Simulation summary

| Crystal | Symmetry | Case | Functional | Remark | Result |
|---|---|---|---|---|---|
| W2Sn2Te3S5 | P1 | - | rVV10 | - | ω$_{max}$(Γ) of the simulation cell 343.1 cm-1; Voigt-Reuss-Hill Poisson ratio ν$_{VRH}$ 0.343; longitudinal wave velocity of the polycrystalline aggregate 2.561 km s⁻¹; polycrystalline transverse sound velocity 1.252 km s⁻¹; Debye temperature (elastic) 141.5 K |
| (110) MgPdZnZr surface | No. 216 | slab thickness = 13.7 Å | HSE06 | - | theoretical band-gap energy 0.00 eV |
| Ir4Rh5 | I4/mmm | (110) surface, 11.4 Å film | r2SCAN | - | density of electronic states g(E) within roughly 0.2 eV on either side of the Fermi level 1.118 states/eV per atom |
| Zr3Hf2TiGeSi2 | Amm2 | - | PET-MAD-S 1.6 (machine-learned potential) | - | formation enthalpy -0.76 eV atom⁻¹ |
| Ni2SeTe2 | P-1 | - | r2SCAN | - | cell length a 6.299 Å; lattice parameter b 6.472 Å; c-axis lattice parameter 6.528 Å; crystallographic density D$_{x}$ 7.274 g cm⁻³; avg. NN distance r$_{NN}$ 2.424 Å; minimum interatomic distance 2.357 Å |
| CoHf$_{5}$Zn$_{4}$ | No. 123 | - | PBEsol | - | volume 16.8 Å³/atom |
| Al$_{3}$B$_{2}$P$_{5}$ | No. 44 | - | MACE-MPA-0 (machine-learned potential) | - | bulk modulus B$_{0}$ 90 GPa |
| (110) BeGeSb$_{2}$ surface | No. 122 | slab thickness = 8.2 Å | HISS | - | theoretical band-gap energy 0.62 eV |
| Co$_{7}$Cu$_{3}$ | No. 187 | silver at the copper position (site 2 of 2), dopant: Ag, 11.1% | r2SCAN | - | density of electronic states g(E) within roughly 0.4 eV on either side of the Fermi level 0.677 states/eV per atom; spin polarization near the Fermi level -61.11 %; total spin magnetic moment of the cell 37.01 μ_B; max. atomic spin moment m$_{s}$ 1.881 μ_B |
| ZnPbF6 | R-3 | (11-20) surface, 13.1 Å film | vdW-DF2 | doubtful: it includes the strain energy of another functional's geometry | E$_{surf}$ 0.57 J m-2 |
| Hf$_{3}$N$_{8}$TaZr$_{4}$ | No. 156 | oxygen at the nitrogen position (site 3 of 8), dopant: O, 4.17% | r2SCAN | - | density of electronic states g(E) within roughly 0.4 eV on either side of the Fermi level 0.270 states/eV per atom |
| As$_{2}$In$_{6}$NP$_{3}$ | No. 6 | lead at the indium position (site 2 of 6), substituted fraction x = 1/12 | LDA | doubtful: it includes the strain energy of another functional's geometry | ΔE$_{sub}$ 1.06 eV |
| calcium hydride iodide (CaHI) | No. 129 | ultrathin sheet, 1 ML | LDA | - | electron affinity χ 3.01 eV |
| NbNiSn | No. 194 | neutral tin-on-niobium antisite defect, periodic cell with 36 atoms | r2SCAN | - | density of electronic states g(E) within roughly 0.4 eV on either side of the Fermi level 0.680 states/eV per atom |
| (001) Ni$_{2}$YZn surface | No. 51 | slab thickness = 19.6 Å | LDA | - | work function φ 3.65 eV |
| (110) CdGeLi$_{2}$S$_{4}$ surface | No. 31 | slab thickness = 10.2 Å | TASK | - | valence band maximum below the vacuum level 6.15 eV |
| (10-10) Cu$_{3}$Sr surface | No. 194 | slab thickness = 10.8 Å | PBEsol | - | E$_{surf}$ 1.33 J m-2 |
| (001) GaGe$_{2}$Pd$_{8}$ surface | No. 71 | slab thickness = 11.6 Å | r2SCAN+SOC | doubtful: it includes the strain energy of another functional's geometry | E$_{surf}$ 1.42 J m-2 |
| AuCu$_{7}$Sn$_{8}$ | No. 10 | neutral copper-site vacancy (site 2 of 5), periodic cell with 32 atoms | r2SCAN | - | density of electronic states g(E) within roughly 0.4 eV on either side of the Fermi level 0.324 states/eV per atom |
| ordered Ta$_{0.75}$Nb$_{0.25}$P | No. 44 | neutral phosphorus-site vacancy (next to 1 Nb and 5 Ta), supercell size: 32 atoms, reference: pure elements | MACE-MPA-0 (machine-learned potential) | - | formation energy E$_{f}$ 3.31 eV |
| (100) ordered HgSe$_{0.5}$Te$_{0.5}$ surface | No. 115 | slab thickness = 6.7 Å | LDA | doubtful: it includes the strain energy of another functional's geometry | E$_{surf}$ 0.29 J m-2 |
| IrCo3Ni2 | P3m1 | (11-20) surface, 3.8 Å film | HSE06 | - | density of electronic states g(E) within roughly 0.2 eV on either side of the Fermi level 0.222 states/eV per atom; spin polarization near the Fermi level 23.69 % |
| (10-10) Mg$_{3}$PtSi$_{2}$Y$_{3}$ surface | No. 189 | slab thickness = 6.2 Å | SCAN+rVV10 | - | density of electronic states g(E) within roughly 0.2 eV on either side of the Fermi level 0.426 states/eV per atom |
| (100) Al$_{5}$BaNiPt surface | No. 44 | slab thickness = 4.1 Å | HSE06 | - | theoretical band-gap energy 0.00 eV |